Within AM05, Al5Fe [P21/m, #11] is found to have a N(E) within ~0.4 eV of EF of 0.376 states/eV per atom.
Within DFT-r2SCAN, a neutral Ga vacancy in HfCo2Ga [P63/mmc] (32-atom cell) is found to have a near-EF spin polarization of -33.80 % and a largest local spin magnetic moment μ_spin of 1.367 Bohr magnetons.
The neutral point defect V_Si (next to 1 C) in CGeSi [Cm, #8] (36-atom cell) was studied in GFN1-xTB (tight binding), where its N(E) within ~0.4 eV of EF equals 0.167 states/eV per atom.
The (010) surface of FeRhS4 [P21/c, #14] (11.0 Å film) was studied in DFT-r2SCAN, where its surface energy equals 0.51 J/m^2.
Within r2SCAN+D4, the (100) surface of Cl2Fr4O [I4/mmm, #139] (8.7 Å film) is found to have an ionisation energy of 1.85 eV.
Co5Ni [P-62m, #189] was studied in DFT-r2SCAN, where its mean atomic volume equals 10.6 Å^3/atom.
Within DFT-HSE06, the (11-20) surface of Al3Cu2Ta3 [P3m1, #156] (6.5 Å film) is found to have a work function φ of 4.40 eV.
Ta substituting for Nb in TiNbRu2 [P4/mmm] (1 in 8) was studied in DFT-HSE06 (remark: doubtful: it includes the strain energy of another functional's geometry), where its energy of substitution equals -0.40 eV.
Within MGGAC, AsNbO8Yb2 [I-4m2, #119] is found to have an average electron effective mass of 0.72 m_e.
The (11-20) surface of C2Ga2Mo3Ti [P3m1, #156] (7.6 Å film) was studied in MS1, where its work function φ equals 3.77 eV.
The (100) surface of C49 Si2Zr (7.3 Å film) was studied in DFT-HSE06, where its N(E) within ~0.2 eV of EF equals 0.567 states/eV per atom.
The point defect Nb_Mg in MgO4V2 [I41/amd, #141] (1 in 4) was studied in DFT-PBEsol (remark: not the ground state; doubtful: the cells may differ in a second way, such as a distortion that only some of them made, so their differences needn't come from the stated change), where its energy of substitution equals 3.57 eV.
Within PBEsol+D3(BJ), the (010) surface of K2PbSeTe [P21/m, #11] (13.5 Å film) is found to have an ionisation energy of 4.04 eV.
The point defect Ga_Ge (6-fold site) in CuGe2Mn2 [P2/c, #13] (1 in 12) was studied in DFT-r2SCAN (remark: doubtful), where its energy of substitution equals -0.07 eV.
Within DFT-r2SCAN, Ba3HfO7Zr [Cmcm, #63] is found to have an average electron effective mass of 0.54 m_e.
GaBSb2 [R3m] was studied in DFT-PBEsol, where its unit-cell edge length a equals 3.994 Å and its c equals 19.98 Å.
Within optB86b-vdW, V7Zn [R-3m, #166] is found to have a N(E) within ~0.4 eV of EF of 1.222 states/eV per atom.
Within vdW-DF-cx, P6Sc5Zr [C2/m, #12] (remark: doubtful: it includes the strain energy of another functional's geometry) is found to have a formation energy per atom of -1.61 eV/atom.
Within DFT (LDA), Br4Cs2Mg [I4/mmm, #139] is found to have an average electron effective mass of 0.34 m_e.
Ag3KSSe3Zr [R3m, #160] was studied in DFT-PBEsol, where its mean atomic volume equals 27.7 Å^3/atom.
The neutral point defect V_Se (site 2 of 5) in Hg2Se5Zn3 [Cm, #8] (30-atom cell, from the pure elements) was studied in SevenNet-0 (machine-learned potential), where its defect formation enthalpy ΔHf equals 1.21 eV.
Within DFT-HSE06, Tl2MnCl2Br4 [I4/mmm] is found to have a largest local spin magnetic moment μ_spin of 3.436 Bohr magnetons and a theoretical gap between the highest occupied and lowest unoccupied levels of 0.875 eV.
Within HSE06+D3, a sheet of SbSeCl [R-3m] (5 layers) is found to have a cleavage energy Ecl of 0.18 J/m^2.
Within DFT-HSE06, the neutral point defect Sn_Ge (site 1 of 2) in Ge5La8Sn [I-4, #82] (28-atom cell) is found to have a N(E) within ~0.4 eV of EF of 0.313 states/eV per atom.